Simulation summary

otherwise H-covered Si(110), band of the rock of SiH2 bonded to Ge and Si (mixed with the rock of SiH3 bonded to Si; one mode per cell) at the reacting site after the step Si2H6(g) → Si2H5* + H* (at two bonded surface atoms (bare Si and bare Ge)), 1.3 nm² cell; r2SCAN+rVV10 (remark: not checked against measurements; the product may have lower forms; less sure, as it couples to atoms that were held); infrared band strength per cell for out-of-plane polarisation: 0.4 km/mol
α-Al₂O₃(0001), hydroxylated, 15.3 bridging OH groups/nm², reaction (O)2AlEt* + H2O → (O)2Al(OH)* + C2H6 (co-reactant's ligand exchange; following O-H* + AlEt3 → O-AlEt2* + C2H6 and then O-H* + O-AlEt2* → (O)2AlEt* + C2H6; the grafted Al is bonded to two O and one OH of the surface), 1.37 nm² cell; transition-state theory on ωB97M-V//r2SCAN+rVV10 (remark: r2SCAN+rVV10 missed its lab check on barriers); base-10 logarithm of the per-site rate (s⁻¹, per free site) of barrier crossing from the gas at 1 Torr and 100 °C: -5.0; base-10 logarithm of the per-site rate (s⁻¹, per free site) of barrier crossing from the gas at 1 Torr and 200 °C: -3.3; base-10 logarithm of the per-site rate (s⁻¹, per free site) of barrier crossing from the gas at 1 Torr and 300 °C: -2.2; base-10 logarithm of the per-site rate (s⁻¹, per free site) of barrier crossing from the gas at 1 Torr and 400 °C: -1.5; log10[k(100 °C)/s⁻¹], starting from the adsorbed state: -2.0; log10[k(200 °C)/s⁻¹], starting from the adsorbed state: 1.2